bare InAs(110), etch step CH3Cl(g) → CH3 (on 1 As) + Cl (on 1 In) (CH3Cl breaking its C-Cl bond), 1.57 nm² cell by r2SCAN+rVV10 → zero-point correction to the activation barrier (from the adsorbed state) -0.04 eV, zero-point correction to the transition-state energy (relative to the separated reactants) -0.01 eV, zero-point correction to the adsorption energy before reaction 0.03 eV, zero-point correction to the reaction energy (from the separated reactants to the product) 0.00 eV
Ge(111), with one H on each top Ge atom, etch step (*Ge)GeH3 + HCl(g) → *GeH + GeH3Cl(g) (HCl breaking the last Ge-Ge back bond), 1.25 nm² cell by RPBE//r2SCAN+rVV10 (remark: not checked against measurements) → adsorption energy before reaction (negative if bound) 0.08 eV, reaction energy (from the separated reactants to the separated products) -0.24 eV, reaction energy (from the separated reactants to the adsorbed products, before desorption) -0.11 eV, desorption energy of the gaseous product -0.13 eV
4H-SiC (space group P63mc, #186), complex formed by sulfur on the carbon site and an oxygen interstitial (S_C–O_i), polytype 4H, quasicubic (k) site of the C sublattice, defect charge +1, total spin 1/2, local symmetry ≈ C1 by PBEsol on HSE06 geometries (remark: this charge is never the stable one) → net spin on all the C atoms 0.75 electrons, net spin on all the O atoms 0.12 electrons, net spin on all the S atoms 0.00 electrons, net spin on all the Si atoms 0.13 electrons
free-standing (100) slab of polar orthorhombic (Pca21) Hf0.5Zr0.5O2 with 6 cation layers, polar axis c, Hf and Zr in alternate planes, 1×2 cell, bare, doped with 1 Y for Hf and 1 interstitial H per 51 Å² cell, dopants in the second cation layer at the face with the lower vacuum level before doping by r2SCAN+rVV10 (remark: not checked against measurements; includes a move of the H to the surface) → mean change on doping in the bond vectors of cation layer 1 (counted from the face with the higher vacuum level before doping) 0.00 Å, mean change on doping in the bond vectors of cation layer 2 (counted from the face with the higher vacuum level before doping) 0.01 Å, mean change on doping in the bond vectors of cation layer 3 (counted from the face with the higher vacuum level before doping) 0.01 Å, mean change on doping in the bond vectors of cation layer 4 (counted from the face with the higher vacuum level before doping) 0.05 Å, mean change on doping in the bond vectors of cation layer 5 (counted from the face with the higher vacuum level before doping) 0.15 Å, mean change on doping in the bond vectors of cation layer 6 (counted from the face with the higher vacuum level before doping) 0.25 Å
aqueous cleavage of the Si-O bond of Si(OH)2-O in the ring Si(OH)2O(SiH2O)3 (a cluster model of SiO2) by HF with H3PO4, associative mechanism, 3 additional explicit waters, preformed etchant complex at 1 mol/L by PBE0-D3(BJ)/SMD//B3LYP-D4 (remark: this method missed its lab check; in ωB97M-V/SMD it lies below a neighboring minimum, so is no barrier from that side) → Gibbs energy of the second transition state relative to the separated reactants (Si-O breaks and H transfer, 25 °C) 44.6 kJ/mol
α-cristobalite SiO2(101) with 4.9 NH2 per nm², etch step (*O)SiF3 + Cl2(g) → *OCl + SiClF3(g) (Cl2 breaking the last Si-O back bond; once the site has reacted with 2 HF), 1.63 nm² cell by r2SCAN+rVV10 (remark: the surface is metastable, as it has a lower form; so low a frequency is only rough) → lower bound on the transition state's imaginary frequency 69 cm-1
zinc-blende SiGe, selenium on the silicon site (SeSi), an ordered alloy, charge +1, spin 1/2, about Td symmetry, nucleus: Ge with 4 Si at 2.40 Å, 7.69 Å from the atom with the most spin, mean of 12 alike by DFT-HSE06 → net spin on the atom (in its Voronoi cell) 0.003 electrons, net p spin on the atom (in its PAW sphere) 0.001 electrons
interstitial H near the interface of orthorhombic HfO2(100) on amorphous SiO2, 2.8 Å into the amorphous SiO2 from interface 2, bonded to 1 O at charge +1, bonded to 1 Hf + 1 Si at charge -1 by DFT-HSE06 (remark: one site in one model; this method missed its lab check) → isotropic H-1 hyperfine coupling of the atom with the most spin (charge state 0) 1452.8 MHz
GaAs (space group F-43m), Be on Ga's site at the Ga core of the Frank partial of vacancy type, Burgers vector 1/3⟨111⟩, line along ⟨110⟩, fault plane (111), lowest core structure found, one defect per 16.0 Å of line by DFT-r2SCAN (remark: this method missed its lab check in Si; includes the potential of a charged line, which depends on the cell) → binding energy to the dislocation (positive if they attract, Fermi level 0.09 eV above the valence band) 0.39 eV, binding energy to the dislocation (positive if they attract, Fermi level 0.85 eV above the valence band) 0.13 eV
oxygen vacancy (V_O) close to the interface between amorphous La2O3 and amorphous HfO2, site in the amorphous HfO2 film, 2.3 Å off interface 1, CN = 3 (Hf) by DFT-HSE06 (remark: one site in one model; this method missed its lab check) → vertical level above valence band of amorphous La2O3 (charge +1 to 0) 4.47 eV, relaxation energy after the vertical transition (charge +1 to 0) 0.90 eV, vertical level above valence band of amorphous La2O3 (charge 0 to +1) 2.57 eV, relaxation energy after the vertical transition (charge 0 to +1) 1.01 eV, mass-weighted displacement ΔQ between the charge states (+1/0) 4.6 amu^½ Å
zinc blende GaN co-doped with 12.5% Mg and 12.5% Sn on the cation sites, relaxed lattice parameters and positions (zero stress), one Ga36Mg6Sn6N48 SQS, no configurational averaging by DFT-r2SCAN (remark: not checked against measurements) → lattice constant a 4.578 Å
amorphous oxide with a metal composition of In:Ga:Zn = 1:1:2, O atom (bonded to 1 Ga and 3 Zn; 3.16 Å from the defect) at an O vacancy with one H 3.7 Å away (charge -1; as H on metal; the missing O was bonded to 2 Ga and 1 Zn; the metals nearest to the vacant site are Zn at 1.4 Å, In at 1.9 Å, Zn at 2.3 Å, Ga at 3.0 Å and Zn at 3.3 Å) by LAK on r2SCAN geometries (remark: such values missed their lab check; a learned potential made the glass; metals trap two of the electrons, and in HSE06 such forms are almost never as stable as charge +1) → quadrupole coupling C_Q of ¹⁷O -3.49 MHz